First-principles data

α-cristobalite SiO2(101) surface with 4.9 single silanol groups per nm², Sb atom (in C2H7NOSb; bonded to O and N, and to O of the surface) of the adsorbed product of the step O-Sb(NMe2)2* + H2O → O-Sb(NMe2)(OH)* + HNMe2 (earlier: Sb(NMe2)3 binds at O-H and loses NMe2 as HNMe2), coverage 0.61 × 10¹⁴ cm⁻²
functional: HSE06 ΔSCF on r²SCAN+rVV10 geometries
remark: its lab check passed, but had no case like this; its calibration, in a metal, may not carry over; the product may have lower forms; less sure, as electrons probably drifted into a level that the hole pulls down
Sb 3d5/2 BE (vs. E_vac of the adsorbate-free surface, one-point calibration to experiment): 536.69 eV